First-principles data

reaction Mo(N(CH3)2)4(g) + 4 O2(g) → Mo(s) + 8 CO(g) + 12 H2(g) + 2 N2(g) by optB88-vdW//rev-vdW-DF2 (remark: this method missed its lab check, putting depositions too far uphill) => reaction energy without zero-point or thermal corrections -3.76 eV, Gibbs reaction energy at 200 °C, all gases at 1 bar each -17.53 eV, Gibbs reaction energy at 300 °C, all gases at 1 bar each -19.82 eV, Gibbs reaction energy at 400 °C, all gases at 1 bar each -22.13 eV
gaseous PhEt, name: ethylbenzene by binary-encounter-Bethe (BEB) theory on Hartree-Fock orbitals with an ωB97M-V threshold (remark: not checked against measurements) => total electron impact ionisation cross-section at 70 eV 17.9 Å², total electron impact ionisation cross-section at 100 eV 17.4 Å², total electron impact ionisation cross-section at 200 eV 13.8 Å², total electron impact ionisation cross-section at 500 eV 8.07 Å², total electron impact ionisation cross-section at 1000 eV 4.89 Å²
the reaction MoF4* → MoF3* + F* on Si-terminated hexagonal MoSi2(10-11) by RPBE//rev-vdW-DF2 (remark: this method puts whole depositions too far uphill; the surface itself rearranges; a bond is so stretched that an adsorbate may be little more than its pieces) => ΔE of reaction with adsorbates at infinite separation -1.41 eV
cubic C (Fd-3m), Mg in an interstitial position, neutral, 1e20 defects/cm³ by HSE06 (partly with r2SCAN force constants) + T-matrix and Boltzmann transport (remark: the same calculation in r2SCAN missed its lab check; from a small supercell, whose images affect the defect strongly) => lattice thermal conductivity κ_L at 300 K with the defect modeled as a massless force-constant perturbation 664 W/mK
Cd + Cs system (two neutral atoms in free space), lowest electronic state found, spin-unrestricted by scalar-relativistic LDA (remark: unlike r2SCAN's) => net number of unpaired spins at a separation of 0.5 Å 1, net number of unpaired spins at a separation of 0.7 Å 1
amorphous InGaZnO_x (In/Ga/Zn molar ratio 3/1/1), O atom (of a hydroxyl; neighbours Zn at 1.99 Å (which has 4 O), In at 2.13 Å (5 O), Zn at 2.41 Å (5 O); H at 1.000 Å; 1.0 Å from the defect) at interstitial H (charge +1; as a hydroxyl; nearest metals Zn at 2.4 Å, Zn at 2.4 Å, In at 2.6 Å, Zn at 2.8 Å and Zn at 2.9 Å) by DFT-r2SCAN (remark: such values missed their lab check; a learned potential made the glass; the sign means little, as η is near 1) => ¹⁷O quadrupolar coupling constant C_Q 3.91 MHz, EFG asymmetry parameter η 0.90
tetragonal Hf2Si (I4/mcm), (111) top surface, current along [10-1], single crystal with fully diffuse surfaces by r2SCAN + a Boltzmann size-effect model (remark: not checked against measurements; its bulk resistivity comes from a calculation that missed its lab check) => line resistivity at 295 K (5 nm CD, aspect ratio 1) 81.1 micro-ohm cm, line resistivity at 295 K (10 nm CD, aspect ratio 1) 54.1 micro-ohm cm, line resistivity at 295 K (20 nm CD, aspect ratio 1) 39.9 micro-ohm cm
hcp Ru(0001) / D022 Al3Ta(112) junction, listed from the bottom up, matched at 13:3 surface cells, strained by up to 2%, each crystal's close-packed rows turned from the last one's by 21° by LAK + Landauer transport (remark: the same calculation in r2SCAN missed its lab check on sharp joins of pure metals; an idealized interface; sensitive to the cell, as the crystal has few channels) => specific resistance (resistance × area) 6.67 fΩ m², mean electron reflection probability for incidence from the lower Ru 94.5 %, mean electron reflection probability for incidence from the upper Al3Ta 29.7 %, ballistic Landauer conductance per unit area 0.09318 ×10¹⁵ S/m²
gas-phase reaction Ge(thd)2 → Ge(thd) + thd, thd: 2,2,6,6-tetramethyl-3,5-heptanedionato by ωB97M(2)//PBE0-D3(BJ) (remark: not checked against measurements) => bond-breaking enthalpy at 298 K 370.0 kJ/mol
tetragonal (P42/nmc) ZrO2 with Si on 6.25% of the cation sites, clamped to the polar phase's (111) plane at 0% biaxial strain, in its own lowest orientation, one quasi-random Zr30Si2O64 cell by HSE06 on r2SCAN+rVV10 geometries (remark: the same calculation in r2SCAN+rVV10 missed its lab check) => total energy relative to the ferroelectric orthorhombic (Pca2_1) film -26.1 meV per formula unit
dissociative electron attachment to gas-phase SiHI yielding SiI⁻ + H by r2SCAN-D4//ωB97X-D3(BJ) (remark: not checked against measurements) => thermodynamic threshold energy at 0 K 1.28 eV
the product complex of the gas-phase ligand exchange MoOCl4 + AlH3 → MoH(O)Cl3 + AlH2Cl, singlet by ωB97X-V => r(Mo–Al) for the extra bond linking the two reactants 3.10 Å, Mo-Al MBO (additional reactant–reactant bond) 0.22, r(Mo–H) for the extra bond linking the two reactants 1.80 Å, Mo-H MBO (additional reactant–reactant bond) 0.57, r(Cl–Al) for the extra bond linking the two reactants 2.22 Å, Cl-Al MBO (additional reactant–reactant bond) 0.76
vacancy-compensated La-doped Hf0.5Zr0.5O2 (monoclinic, P21/c) with 18.8% La on cation sites and 4.69% vacancies on O sites, stress-free, one quasi-random Hf13Zr13La6O61 cell by r2SCAN+rVV10 => average Z*_Born(La) 4.24 e, average Z*_Born(Hf) 5.11 e, average Z*_Born(Zr) 5.14 e, average Z*_Born(O) -2.60 e
wz-Al0.75Sc0.25N with Si and compensating vacancies on 6.25% and 2.08% of the cation lattice sites, respectively, (0001) film at -1% biaxial strain, one quasi-random Al32Sc12Si3N48 cell by DFT-PBEsol (remark: not checked against measurements) => a lattice parameter 3.186 Å, unit-cell edge c 5.038 Å
gas-phase ion-pair formation e⁻ + TaMeCl → TaMe⁺ + Cl⁻ + e⁻ by ωB97M-V//ωB97X-D3(BJ) (remark: not checked against measurements; a ground state's spin is unsure) => thermodynamic threshold energy at 0 K 8.10 eV
a-Si3N4 with 4.3 NH2/nm² and 4.3 NH/nm², reaction ZrCp(NMe2)3 → ZrC11H23N3* (in which the surface's N-Si bond parts; ZrCp(NMe2)3 = (cyclopentadienyl)tris(dimethylamido)zirconium), 1.16 nm² cell, gas at 10 Pa by transition-state theory on optB88-vdW//r2SCAN+rVV10 (remark: r2SCAN+rVV10 missed its lab check on sticking probabilities; its edge-sharing tetrahedra may be unusually reactive; one patch of a glass that a learned potential made; other bonds change too; the slab has a lower form; with estimated vibrations) => lg(r_net / s⁻¹) per site, competing pathways excluded, T = 150 °C -9.1, lg(r_net / s⁻¹) per site, competing pathways excluded, T = 250 °C -8.1, lg(r_net / s⁻¹) per site, competing pathways excluded, T = 350 °C -7.5, lg(r_net / s⁻¹) per site, competing pathways excluded, T = 450 °C -7.0